First-principles data

1. Mg2La3Al7 [R-3m]: r2SCAN+D3(BJ) D(E) averaged from about 0.4 eV below to about 0.4 eV above EF 0.402 states/eV per atom
2. Au3Ag intermetallic [Cmmm]: r2SCAN+SOC (remark: doubtful) D(E) averaged from about 0.4 eV below to about 0.4 eV above EF 0.268 states/eV per atom
3. Sr2Pt4GaAl3 intermetallic [C222]: HSE03 D(E) averaged from about 0.4 eV below to about 0.4 eV above EF 0.408 states/eV per atom
4. hafnium tantalum vanadium carbide (Hf2Ta2V3C7) [R-3m], Zr_Hf defect, 25% Zr: r2SCAN+SOC D(E) averaged from about 0.4 eV below to about 0.4 eV above EF 0.423 states/eV per atom
5. Pt2Pd3 intermetallic [I4/mmm], Li_Pd defect (next to 8 Pd and 4 Pt), 1 in 15: DFT-HSE06 D(E) averaged from about 0.4 eV below to about 0.4 eV above EF 1.034 states/eV per atom
6. IrSn intermetallic [P-3m1]: rMS-RPBEl D(E) averaged from about 0.4 eV below to about 0.4 eV above EF 0.428 states/eV per atom
7. molybdenum ruthenium nickel silicide (Mo2RuNiSi2) [R3m]: DFT-HSE06 D(E) averaged from about 0.4 eV below to about 0.4 eV above EF 0.351 states/eV per atom, spin polarisation near the Fermi level 79.86 %, maximum site-projected spin moment 1.216 Bohr magnetons
8. Lu4PdAuCu2 intermetallic [Pm]: vdW-DF-cx D(E) averaged from about 0.4 eV below to about 0.4 eV above EF 0.662 states/eV per atom
9. YNi2GeP [I4mm]: DFT (LDA) D(E) averaged from about 0.4 eV below to about 0.4 eV above EF 0.517 states/eV per atom
10. AuCu2Zn [P4/mmm], Ga substituting for Zn, 1 in 8: DFT-r2SCAN D(E) averaged from about 0.4 eV below to about 0.4 eV above EF 0.294 states/eV per atom
11. Ca3PbCu4As4F4 [I4mm]: MS-PBEl D(E) averaged from about 0.4 eV below to about 0.4 eV above EF 0.374 states/eV per atom
12. TiCu2 intermetallic [Fd-3m], Mg_Ti defect, 1 in 8: r2SCAN+rVV10 D(E) averaged from about 0.4 eV below to about 0.4 eV above EF 0.745 states/eV per atom, spin polarisation near the Fermi level 12.59 %, M_tot per cell 13 Bohr magnetons, maximum site-projected spin moment 1.407 Bohr magnetons
13. Zr4CuSe4S4 [I-4m2]: DFT-PBEsol D(E) averaged from about 0.4 eV below to about 0.4 eV above EF 0.293 states/eV per atom
14. barium strontium chromium oxide (Ba2SrCr2O8) [R3m], neutral Vac_Ba defect (6-fold site), 26-atom cell: DFT-PBEsol D(E) averaged from about 0.4 eV below to about 0.4 eV above EF 0.401 states/eV per atom, spin polarisation near the Fermi level 57.30 %, M_tot per cell 1.999 Bohr magnetons, maximum site-projected spin moment 0.683 Bohr magnetons
15. Mo3CP [Cmcm]: TM D(E) averaged from about 0.4 eV below to about 0.4 eV above EF 0.694 states/eV per atom
16. yttrium iron platinum silicide (Y2FePt3Si4) [C222], Ga_Si defect (site 1 of 3), 1 in 12: DFT-r2SCAN (remark: doubtful: the average over energy may be far from the value at the Fermi level itself, and can even change the other way) D(E) averaged from about 0.4 eV below to about 0.4 eV above EF 0.378 states/eV per atom
17. Co2Pt5Ni5 [C2/m], Ag substituting for Pt (next to 8 Ni and 4 Pt), 1 in 15: HSEsol (remark: doubtful: the cells may be in different spin or electronic states, so their differences needn't come from the stated change) D(E) averaged from about 0.4 eV below to about 0.4 eV above EF 0.313 states/eV per atom, spin polarisation near the Fermi level -29.17 %, M_tot per cell 32.37 Bohr magnetons
18. NbWS3Se [P1]: r2SCAN+D3(BJ) D(E) averaged from about 0.4 eV below to about 0.4 eV above EF 0.410 states/eV per atom
19. iron silver fluoride (FeAg3F7) [Cmmm]: DFT-HSE06 (remark: not the ground state) D(E) averaged from about 0.4 eV below to about 0.4 eV above EF 0.106 states/eV per atom, spin polarisation near the Fermi level 100 %, maximum site-projected spin moment 4.258 Bohr magnetons
20. ε-TiO, Ga_Ti defect (6-fold site), 1 in 18: r2SCAN+D3(BJ) D(E) averaged from about 0.4 eV below to about 0.4 eV above EF 0.151 states/eV per atom
21. Ti3Pt [Pm-3n]: DFT (LDA) D(E) averaged from about 0.4 eV below to about 0.4 eV above EF 1.276 states/eV per atom
22. Ti2Pd2Au2InAl [P-4m2], neutral Au-on-In antisite, 32-atom cell: DFT-HSE06 D(E) averaged from about 0.4 eV below to about 0.4 eV above EF 0.463 states/eV per atom
23. SrPd2SiAs [I4mm], neutral Vac_As defect, 25-atom cell: optPBE-vdW D(E) averaged from about 0.4 eV below to about 0.4 eV above EF 0.487 states/eV per atom
24. Mg3Si2 [P4/mbm], Ge substituting for Si, 1 in 16: DFT-PBEsol D(E) averaged from about 0.4 eV below to about 0.4 eV above EF 0.292 states/eV per atom